Relaxed structures from a DFT study of a neutral In atom on Si's site in clean Si(001)-2×1, strained by +1.5% in its plane

They can include metastable forms and reference structures, such as a clean host or a free molecule. Learned potentials proposed many of the starting structures, and made any amorphous part.

A slab (H32InSi223, net moment 1 μB), relaxed in r2SCAN+rVV10 with the first 64 atoms held:
256
Lattice="15.6054 0 0 0 15.6054 0 0 0 30" pbc="T T F"
H 1.144 1.951 6
H 2.758 1.951 6
H 5.045 1.951 6
H 6.659 1.951 6
H 8.946 1.951 6
H 10.56 1.951 6
H 12.848 1.951 6
H 14.462 1.951 6
H 1.144 5.852 6
H 2.758 5.852 6
H 5.045 5.852 6
H 6.659 5.852 6
H 8.946 5.852 6
H 10.56 5.852 6
H 12.848 5.852 6
H 14.462 5.852 6
H 1.144 9.753 6
H 2.758 9.753 6
H 5.045 9.753 6
H 6.659 9.753 6
H 8.946 9.753 6
H 10.56 9.753 6
H 12.848 9.753 6
H 14.462 9.753 6
H 1.144 13.655 6
H 2.758 13.655 6
H 5.045 13.655 6
H 6.659 13.655 6
H 8.946 13.655 6
H 10.56 13.655 6
H 12.848 13.655 6
H 14.462 13.655 6
Si 0 1.951 6.955
Si 3.901 1.951 6.955
Si 7.803 1.951 6.955
Si 11.704 1.951 6.955
Si 0 5.852 6.955
Si 3.901 5.852 6.955
Si 7.803 5.852 6.955
Si 11.704 5.852 6.955
Si 0 9.753 6.955
Si 3.901 9.753 6.955
Si 7.803 9.753 6.955
Si 11.704 9.753 6.955
Si 0 13.655 6.955
Si 3.901 13.655 6.955
Si 7.803 13.655 6.955
Si 11.704 13.655 6.955
Si 0 0 8.3
Si 3.901 0 8.3
Si 7.803 0 8.3
Si 11.704 0 8.3
Si 0 3.901 8.3
Si 3.901 3.901 8.3
Si 7.803 3.901 8.3
Si 11.704 3.901 8.3
Si 0 7.803 8.3
Si 3.901 7.803 8.3
Si 7.803 7.803 8.3
Si 11.704 7.803 8.3
Si 0 11.704 8.3
Si 3.901 11.704 8.3
Si 7.803 11.704 8.3
Si 11.704 11.704 8.3
Si 1.951 0 9.64
Si 5.852 0 9.646
Si 9.754 0 9.639
Si 13.655 0 9.647
Si 1.951 3.901 9.64
Si 5.852 3.902 9.646
Si 9.753 3.902 9.638
Si 13.654 3.902 9.646
Si 1.951 7.803 9.639
Si 5.852 7.803 9.646
Si 9.754 7.803 9.638
Si 13.654 7.803 9.646
Si 1.951 11.704 9.64
Si 5.852 11.703 9.646
Si 9.753 11.704 9.638
Si 13.654 11.703 9.646
Si 1.951 1.951 10.981
Si 5.853 1.952 10.992
Si 9.753 1.951 10.978
Si 13.653 1.952 10.992
Si 1.951 5.853 10.979
Si 5.853 5.853 10.992
Si 9.753 5.852 10.978
Si 13.654 5.853 10.992
Si 1.951 9.753 10.979
Si 5.853 9.753 10.992
Si 9.753 9.753 10.978
Si 13.654 9.753 10.992
Si 1.951 13.654 10.981
Si 5.853 13.654 10.992
Si 9.753 13.654 10.978
Si 13.653 13.653 10.992
Si 0.006 1.953 12.329
Si 3.896 1.952 12.329
Si 7.812 1.952 12.329
Si 11.695 1.953 12.329
Si 0.007 5.854 12.328
Si 3.895 5.853 12.329
Si 7.812 5.853 12.329
Si 11.694 5.853 12.329
Si 0.007 9.751 12.328
Si 3.895 9.753 12.329
Si 7.812 9.752 12.329
Si 11.695 9.753 12.329
Si 0.006 13.652 12.329
Si 3.896 13.654 12.329
Si 7.812 13.653 12.329
Si 11.695 13.653 12.329
Si 0.003 0 13.668
Si 3.892 0 13.671
Si 7.813 0 13.671
Si 11.686 0 13.67
Si 0.014 3.905 13.673
Si 3.895 3.903 13.674
Si 7.82 3.903 13.673
Si 11.694 3.903 13.674
Si 0.006 7.802 13.674
Si 3.888 7.803 13.673
Si 7.812 7.802 13.675
Si 11.686 7.803 13.673
Si 0.014 11.7 13.673
Si 3.895 11.703 13.674
Si 7.82 11.702 13.673
Si 11.694 11.702 13.674
Si 1.946 0 15.027
Si 5.854 0 14.993
Si 9.75 0 15.042
Si 13.645 0 14.988
Si 1.955 3.905 15.04
Si 5.86 3.904 14.991
Si 9.757 3.904 15.046
Si 13.657 3.906 14.991
Si 1.947 7.803 15.04
Si 5.849 7.803 14.994
Si 9.749 7.803 15.048
Si 13.645 7.803 14.991
Si 1.955 11.701 15.04
Si 5.86 11.701 14.991
Si 9.757 11.701 15.046
Si 13.657 11.699 14.991
Si 5.86 1.954 16.323
Si 13.652 1.953 16.318
Si 5.855 5.853 16.328
Si 13.647 5.856 16.328
Si 13.647 9.749 16.329
Si 5.855 9.752 16.328
Si 5.86 13.651 16.323
Si 13.652 13.652 16.318
Si 1.95 1.947 16.382
Si 9.754 1.951 16.397
Si 1.952 5.855 16.398
Si 9.751 5.854 16.406
Si 1.952 9.75 16.398
Si 9.751 9.751 16.406
Si 1.95 13.659 16.382
Si 9.754 13.654 16.397
Si 3.937 1.947 17.686
Si 15.568 1.946 17.689
Si 7.77 1.957 17.711
Si 11.743 1.956 17.703
Si 3.943 5.854 17.706
Si 7.763 5.857 17.717
Si 11.737 5.857 17.719
Si 15.564 5.854 17.699
Si 7.763 9.749 17.717
Si 11.737 9.747 17.719
Si 3.943 9.751 17.706
Si 15.564 9.752 17.699
Si 7.77 13.649 17.711
Si 11.743 13.648 17.703
Si 3.937 13.658 17.686
Si 15.568 13.661 17.689
Si 3.983 0 19.029
Si 7.773 0 19.047
Si 11.795 0 19.033
Si 15.576 0 19.039
Si 3.927 3.89 19.03
Si 15.528 3.894 19.026
Si 15.57 7.803 19.046
Si 3.926 11.715 19.031
Si 15.527 11.712 19.026
Si 7.73 3.908 19.062
Si 11.733 3.903 19.058
Si 3.993 7.803 19.057
Si 7.768 7.803 19.072
Si 11.765 7.802 19.077
Si 7.73 11.698 19.062
Si 11.733 11.702 19.058
Si 9.798 -0.001 20.248
Si 1.987 0 20.254
Si 1.915 3.897 20.252
Si 9.73 3.919 20.303
Si 1.983 7.803 20.261
Si 9.766 7.802 20.323
Si 1.915 11.709 20.253
Si 9.73 11.686 20.303
Si 5.874 0 20.497
Si 13.689 0 20.501
Si 5.806 3.887 20.491
Si 13.64 3.887 20.49
Si 5.886 7.803 20.541
Si 13.683 7.803 20.512
Si 5.806 11.718 20.491
Si 13.64 11.718 20.49
Si 9.766 1.939 21.575
Si 1.95 1.95 21.569
Si 1.946 5.848 21.567
Si 1.946 9.759 21.567
Si 1.95 13.657 21.57
Si 9.766 13.665 21.575
Si 9.707 5.857 21.657
Si 9.707 9.747 21.657
Si 5.844 1.942 21.891
Si 13.661 1.947 21.894
Si 5.833 5.812 21.895
Si 13.679 5.83 21.876
Si 5.834 9.794 21.895
Si 13.678 9.776 21.876
Si 5.844 13.664 21.891
Si 13.661 13.659 21.894
Si 3.776 1.846 23.111
Si 11.596 1.834 23.113
Si 0.124 2.05 23.11
Si 7.922 2 23.095
Si 7.852 5.61 23.145
Si 0.126 5.738 23.11
Si 3.77 5.944 23.104
Si 11.641 5.903 23.123
Si 3.769 9.665 23.103
Si 11.64 9.704 23.122
Si 0.126 9.864 23.109
Si 7.852 9.995 23.145
Si 0.123 13.555 23.111
Si 7.922 13.604 23.095
Si 3.776 13.761 23.113
Si 11.596 13.772 23.114
Si 1.002 -0.001 23.841
Si 8.826 0 23.819
Si 2.89 3.895 23.841
Si 10.691 3.87 23.836
Si 0.993 7.801 23.83
Si 2.89 11.713 23.841
Si 10.69 11.738 23.837
In 8.534 7.802 24.229
Si 11.151 7.804 24.418
Si 3.226 0.001 24.529
Si 8.472 3.799 24.524
Si 0.667 3.894 24.532
Si 3.219 7.804 24.503
Si 0.666 11.71 24.532
Si 8.471 11.806 24.524
Si 11.052 0.001 24.554

A slab (H32InSi223, net moment 1 μB), relaxed in r2SCAN+rVV10 with the first 64 atoms held:
256
Lattice="15.6054 0 0 0 15.6054 0 0 0 30" pbc="T T F"
H 1.144 1.951 6
H 2.758 1.951 6
H 5.045 1.951 6
H 6.659 1.951 6
H 8.946 1.951 6
H 10.56 1.951 6
H 12.848 1.951 6
H 14.462 1.951 6
H 1.144 5.852 6
H 2.758 5.852 6
H 5.045 5.852 6
H 6.659 5.852 6
H 8.946 5.852 6
H 10.56 5.852 6
H 12.848 5.852 6
H 14.462 5.852 6
H 1.144 9.753 6
H 2.758 9.753 6
H 5.045 9.753 6
H 6.659 9.753 6
H 8.946 9.753 6
H 10.56 9.753 6
H 12.848 9.753 6
H 14.462 9.753 6
H 1.144 13.655 6
H 2.758 13.655 6
H 5.045 13.655 6
H 6.659 13.655 6
H 8.946 13.655 6
H 10.56 13.655 6
H 12.848 13.655 6
H 14.462 13.655 6
Si 0 1.951 6.955
Si 3.901 1.951 6.955
Si 7.803 1.951 6.955
Si 11.704 1.951 6.955
Si 0 5.852 6.955
Si 3.901 5.852 6.955
Si 7.803 5.852 6.955
Si 11.704 5.852 6.955
Si 0 9.753 6.955
Si 3.901 9.753 6.955
Si 7.803 9.753 6.955
Si 11.704 9.753 6.955
Si 0 13.655 6.955
Si 3.901 13.655 6.955
Si 7.803 13.655 6.955
Si 11.704 13.655 6.955
Si 0 0 8.3
Si 3.901 0 8.3
Si 7.803 0 8.3
Si 11.704 0 8.3
Si 0 3.901 8.3
Si 3.901 3.901 8.3
Si 7.803 3.901 8.3
Si 11.704 3.901 8.3
Si 0 7.803 8.3
Si 3.901 7.803 8.3
Si 7.803 7.803 8.3
Si 11.704 7.803 8.3
Si 0 11.704 8.3
Si 3.901 11.704 8.3
Si 7.803 11.704 8.3
Si 11.704 11.704 8.3
Si 1.951 0 9.64
Si 5.852 0 9.646
Si 9.753 0 9.639
Si 13.654 0 9.646
Si 1.951 3.901 9.64
Si 5.853 3.902 9.646
Si 9.754 3.902 9.638
Si 13.654 3.902 9.646
Si 1.95 7.803 9.639
Si 5.852 7.803 9.646
Si 9.753 7.803 9.638
Si 13.654 7.803 9.646
Si 1.951 11.704 9.64
Si 5.853 11.703 9.646
Si 9.754 11.703 9.638
Si 13.654 11.703 9.646
Si 1.951 1.951 10.981
Si 5.853 1.951 10.991
Si 9.753 1.951 10.978
Si 13.653 1.952 10.991
Si 1.951 5.853 10.98
Si 5.853 5.852 10.992
Si 9.753 5.852 10.978
Si 13.654 5.852 10.993
Si 1.951 9.753 10.98
Si 5.853 9.753 10.992
Si 9.753 9.753 10.979
Si 13.654 9.753 10.993
Si 1.951 13.655 10.981
Si 5.853 13.654 10.991
Si 9.753 13.654 10.978
Si 13.653 13.654 10.991
Si 0.005 1.952 12.328
Si 3.896 1.952 12.329
Si 7.812 1.952 12.329
Si 11.694 1.952 12.329
Si 0.007 5.852 12.33
Si 3.895 5.854 12.329
Si 7.812 5.852 12.329
Si 11.695 5.853 12.33
Si 0.007 9.753 12.33
Si 3.895 9.752 12.329
Si 7.812 9.753 12.33
Si 11.695 9.753 12.33
Si 0.005 13.653 12.328
Si 3.896 13.654 12.329
Si 7.812 13.653 12.329
Si 11.695 13.654 12.329
Si 0.007 0 13.668
Si 3.898 0 13.672
Si 7.82 0 13.669
Si 11.692 0 13.672
Si 0.006 3.902 13.674
Si 3.889 3.903 13.672
Si 7.813 3.902 13.674
Si 11.686 3.903 13.673
Si 0.013 7.802 13.674
Si 3.897 7.803 13.675
Si 7.821 7.802 13.674
Si 11.695 7.803 13.676
Si 0.006 11.703 13.674
Si 3.889 11.703 13.672
Si 7.813 11.703 13.674
Si 11.687 11.703 13.673
Si 1.951 0 15.026
Si 5.864 0 14.991
Si 9.756 0 15.043
Si 13.652 0 14.993
Si 1.948 3.902 15.038
Si 5.85 3.904 14.992
Si 9.75 3.903 15.046
Si 13.646 3.903 14.991
Si 1.955 7.803 15.04
Si 5.862 7.803 14.994
Si 9.758 7.803 15.048
Si 13.657 7.803 14.994
Si 1.948 11.703 15.038
Si 5.85 11.701 14.992
Si 9.75 11.702 15.046
Si 13.646 11.702 14.991
Si 5.857 1.953 16.322
Si 13.646 1.953 16.324
Si 5.861 5.853 16.329
Si 13.651 5.852 16.327
Si 5.861 9.752 16.328
Si 13.651 9.754 16.327
Si 5.857 13.653 16.323
Si 13.646 13.652 16.325
Si 1.947 1.945 16.382
Si 9.752 1.95 16.399
Si 1.953 5.852 16.394
Si 9.756 5.853 16.405
Si 1.953 9.753 16.394
Si 9.756 9.753 16.405
Si 1.947 13.661 16.382
Si 9.752 13.655 16.398
Si 3.935 1.94 17.684
Si 15.566 1.948 17.69
Si 7.767 1.957 17.71
Si 11.735 1.955 17.712
Si 3.945 5.852 17.701
Si 7.77 5.854 17.718
Si 11.743 5.856 17.716
Si 15.568 5.85 17.698
Si 11.743 9.749 17.716
Si 3.945 9.753 17.701
Si 7.77 9.752 17.718
Si 15.568 9.756 17.698
Si 7.767 13.649 17.71
Si 3.935 13.665 17.685
Si 11.735 13.65 17.713
Si 15.566 13.658 17.69
Si 3.929 0 19.042
Si 7.715 0 19.042
Si 15.522 0 19.033
Si 3.974 3.885 19.019
Si 15.575 3.893 19.035
Si 15.527 7.803 19.035
Si 3.973 11.72 19.019
Si 15.574 11.712 19.035
Si 11.733 0 19.052
Si 7.78 3.904 19.068
Si 11.775 3.905 19.062
Si 3.942 7.802 19.05
Si 7.739 7.803 19.068
Si 11.738 7.803 19.069
Si 7.78 11.701 19.068
Si 11.774 11.699 19.062
Si 1.913 0 20.258
Si 9.712 0.001 20.26
Si 1.984 3.895 20.251
Si 9.787 3.921 20.319
Si 1.92 7.803 20.257
Si 9.733 7.803 20.313
Si 1.983 11.71 20.251
Si 9.787 11.685 20.319
Si 5.817 0 20.506
Si 13.631 0 20.502
Si 5.859 3.875 20.481
Si 13.692 3.891 20.497
Si 5.833 7.802 20.517
Si 13.643 7.802 20.509
Si 5.859 11.73 20.482
Si 13.692 11.715 20.497
Si 1.951 1.95 21.572
Si 9.752 1.94 21.596
Si 1.949 5.847 21.563
Si 1.949 9.758 21.563
Si 1.951 13.655 21.572
Si 9.752 13.666 21.595
Si 9.775 5.874 21.658
Si 9.775 9.732 21.658
Si 5.851 1.944 21.904
Si 13.663 1.944 21.894
Si 5.808 5.812 21.86
Si 13.671 5.834 21.879
Si 5.807 9.792 21.86
Si 13.672 9.771 21.879
Si 5.851 13.662 21.904
Si 13.663 13.661 21.895
Si 0.124 1.845 23.113
Si 7.914 1.787 23.139
Si 11.6 2.033 23.121
Si 3.778 2.051 23.114
Si 3.766 5.735 23.105
Si 7.832 5.731 23.1
Si 11.644 5.801 23.137
Si 0.125 5.945 23.097
Si 0.125 9.659 23.098
Si 11.644 9.805 23.137
Si 3.765 9.871 23.106
Si 7.831 9.872 23.101
Si 3.777 13.556 23.114
Si 11.6 13.574 23.12
Si 0.124 13.758 23.113
Si 7.914 13.817 23.139
Si 2.897 0 23.844
Si 8.849 3.788 23.805
Si 1.002 3.897 23.84
Si 2.909 7.803 23.823
Si 1.003 11.707 23.841
Si 8.847 11.815 23.804
Si 10.709 0.001 23.871
In 8.806 7.802 24.267
Si 11.379 7.803 24.363
Si 0.673 -0.001 24.529
Si 3.227 3.896 24.533
Si 11.065 3.903 24.494
Si 0.684 7.802 24.495
Si 3.228 11.71 24.534
Si 11.063 11.703 24.491
Si 8.473 0 24.593

A slab (H32InSi223, net moment 1 μB), relaxed in r2SCAN+rVV10 with the first 64 atoms held:
256
Lattice="15.6054 0 0 0 15.6054 0 0 0 30" pbc="T T F"
H 1.144 1.951 6
H 2.758 1.951 6
H 5.045 1.951 6
H 6.659 1.951 6
H 8.946 1.951 6
H 10.56 1.951 6
H 12.848 1.951 6
H 14.462 1.951 6
H 1.144 5.852 6
H 2.758 5.852 6
H 5.045 5.852 6
H 6.659 5.852 6
H 8.946 5.852 6
H 10.56 5.852 6
H 12.848 5.852 6
H 14.462 5.852 6
H 1.144 9.753 6
H 2.758 9.753 6
H 5.045 9.753 6
H 6.659 9.753 6
H 8.946 9.753 6
H 10.56 9.753 6
H 12.848 9.753 6
H 14.462 9.753 6
H 1.144 13.655 6
H 2.758 13.655 6
H 5.045 13.655 6
H 6.659 13.655 6
H 8.946 13.655 6
H 10.56 13.655 6
H 12.848 13.655 6
H 14.462 13.655 6
Si 0 1.951 6.955
Si 3.901 1.951 6.955
Si 7.803 1.951 6.955
Si 11.704 1.951 6.955
Si 0 5.852 6.955
Si 3.901 5.852 6.955
Si 7.803 5.852 6.955
Si 11.704 5.852 6.955
Si 0 9.753 6.955
Si 3.901 9.753 6.955
Si 7.803 9.753 6.955
Si 11.704 9.753 6.955
Si 0 13.655 6.955
Si 3.901 13.655 6.955
Si 7.803 13.655 6.955
Si 11.704 13.655 6.955
Si 0 0 8.3
Si 3.901 0 8.3
Si 7.803 0 8.3
Si 11.704 0 8.3
Si 0 3.901 8.3
Si 3.901 3.901 8.3
Si 7.803 3.901 8.3
Si 11.704 3.901 8.3
Si 0 7.803 8.3
Si 3.901 7.803 8.3
Si 7.803 7.803 8.3
Si 11.704 7.803 8.3
Si 0 11.704 8.3
Si 3.901 11.704 8.3
Si 7.803 11.704 8.3
Si 11.704 11.704 8.3
Si 5.853 0 9.646
Si 9.753 0 9.639
Si 13.654 0 9.646
Si 1.951 3.902 9.639
Si 5.853 3.902 9.646
Si 9.754 3.902 9.639
Si 13.654 3.902 9.646
Si 1.951 7.802 9.639
Si 5.852 7.803 9.645
Si 9.753 7.802 9.638
Si 13.654 7.803 9.646
Si 1.952 11.703 9.639
Si 5.853 11.704 9.646
Si 9.753 11.704 9.638
Si 13.654 11.704 9.646
Si 1.95 15.603 9.641
Si 1.951 1.951 10.98
Si 5.853 1.952 10.992
Si 9.753 1.951 10.978
Si 13.654 1.951 10.993
Si 1.951 5.853 10.981
Si 5.853 5.853 10.993
Si 9.753 5.853 10.978
Si 13.653 5.853 10.993
Si 1.952 9.753 10.978
Si 5.854 9.753 10.991
Si 9.753 9.753 10.977
Si 13.653 9.754 10.991
Si 1.951 13.651 10.983
Si 5.854 13.654 10.993
Si 9.752 13.654 10.978
Si 13.652 13.655 10.992
Si 0.007 1.952 12.328
Si 3.895 1.952 12.329
Si 7.812 1.952 12.33
Si 11.694 1.951 12.329
Si 0.006 5.854 12.33
Si 3.895 5.855 12.33
Si 7.812 5.853 12.33
Si 11.694 5.854 12.33
Si 0.008 9.753 12.324
Si 3.896 9.753 12.326
Si 7.812 9.753 12.328
Si 11.694 9.752 12.328
Si 0.003 13.649 12.329
Si 3.898 13.654 12.332
Si 7.812 13.653 12.331
Si 11.692 13.653 12.33
Si 3.899 0.003 13.673
Si 7.821 0 13.672
Si 11.693 -0.001 13.672
Si 0.005 3.903 13.673
Si 3.889 3.904 13.672
Si 7.812 3.903 13.675
Si 11.685 3.903 13.672
Si 0.014 7.807 13.67
Si 3.897 7.806 13.674
Si 7.82 7.804 13.674
Si 11.692 7.804 13.675
Si -0.001 11.697 13.674
Si 3.893 11.7 13.673
Si 7.813 11.7 13.675
Si 11.682 11.7 13.673
Si 0.018 15.603 13.666
Si 1.958 0.006 15.036
Si 5.863 0.003 14.993
Si 9.757 0 15.045
Si 1.947 3.91 15.037
Si 5.849 3.905 14.993
Si 9.749 3.903 15.047
Si 13.644 3.901 14.991
Si 1.954 7.814 15.037
Si 5.861 7.805 14.994
Si 9.756 7.803 15.049
Si 13.657 7.804 14.989
Si 1.946 11.712 15.028
Si 5.855 11.696 14.998
Si 13.637 11.684 14.996
Si 13.662 15.595 14.979
Si 9.747 11.695 15.051
Si 13.656 1.938 16.308
Si 5.86 1.955 16.327
Si 5.855 5.857 16.326
Si 13.651 5.857 16.319
Si 5.863 9.746 16.341
Si 13.624 9.736 16.346
Si 13.661 13.642 16.31
Si 5.858 13.653 16.32
Si 1.954 1.96 16.388
Si 9.755 1.952 16.402
Si 1.951 5.864 16.388
Si 9.751 5.853 16.405
Si 9.746 9.746 16.417
Si 1.943 9.771 16.384
Si 1.96 13.658 16.385
Si 9.755 13.65 16.396
Si 11.752 1.928 17.695
Si 3.942 1.969 17.696
Si 7.769 1.962 17.718
Si 15.565 1.955 17.686
Si 3.937 5.879 17.696
Si 7.762 5.855 17.716
Si 11.744 5.852 17.707
Si 15.566 5.863 17.691
Si 7.771 9.734 17.744
Si 3.931 9.784 17.69
Si 15.558 9.77 17.69
Si 7.765 13.649 17.704
Si 11.753 13.631 17.688
Si 3.947 13.67 17.698
Si 15.576 13.653 17.685
Si 11.711 9.711 17.757
Si 3.941 0.019 19.036
Si 15.541 -0.001 19.017
Si 3.987 3.927 19.03
Si 11.817 3.89 19.015
Si 15.577 3.908 19.028
Si 3.909 7.844 19.027
Si 15.509 7.822 19.02
Si 3.992 11.727 19.047
Si 15.577 11.714 19.043
Si 7.727 15.603 19.042
Si 11.751 15.571 19.032
Si 7.782 3.915 19.071
Si 11.67 7.745 19.133
Si 7.715 7.774 19.103
Si 7.772 11.704 19.062
Si 11.784 11.694 19.052
Si 9.839 3.835 20.236
Si 1.982 3.912 20.246
Si 1.895 7.831 20.246
Si 9.737 15.512 20.247
Si 1.926 0.013 20.251
Si 9.787 11.645 20.278
Si 1.99 11.717 20.261
Si 9.656 7.626 20.435
Si 5.825 0.034 20.5
Si 13.697 3.918 20.498
Si 5.869 3.951 20.508
Si 13.627 7.822 20.497
Si 5.773 7.851 20.502
Si 5.886 11.736 20.526
Si 13.69 11.719 20.505
Si 13.652 15.593 20.474
Si 9.779 1.871 21.497
Si 1.884 5.872 21.536
Si 1.967 1.965 21.566
Si 9.752 9.684 21.592
Si 1.951 9.769 21.58
Si 9.757 13.588 21.618
Si 1.958 13.671 21.568
Si 13.714 1.94 21.843
Si 9.786 5.574 21.796
Si 5.862 1.997 21.875
Si 5.696 5.917 21.867
Si 13.706 5.886 21.885
Si 5.863 9.792 21.924
Si 13.66 9.771 21.888
Si 5.856 13.705 21.906
Si 13.669 13.672 21.897
Si 7.98 2.023 22.988
Si 11.649 1.978 23.013
Si 0.142 1.852 23.102
Si 3.798 2.087 23.108
Si 3.671 5.782 23.058
Si 0.122 5.98 23.115
Si 0.118 9.67 23.114
Si 3.784 9.885 23.13
Si 7.967 9.87 23.119
Si 11.598 9.883 23.098
Si 3.783 13.588 23.11
Si 11.61 13.563 23.134
Si 0.135 13.775 23.109
Si 11.713 5.875 23.163
Si 7.896 13.938 23.17
In 7.516 6.352 23.654
Si 2.911 0.038 23.837
Si 10.697 0.003 23.821
Si 0.992 3.916 23.828
Si 8.727 4.144 23.752
Si 2.867 7.844 23.841
Si 1.002 11.721 23.843
Si 8.841 11.931 23.791
Si 10.704 7.89 23.903
Si 11.003 3.904 24.207
Si 0.687 0.016 24.527
Si 8.478 0.216 24.501
Si 3.213 3.94 24.504
Si 0.648 7.829 24.538
Si 3.228 11.739 24.526
Si 11.056 11.728 24.556
Si 8.617 8.318 24.834
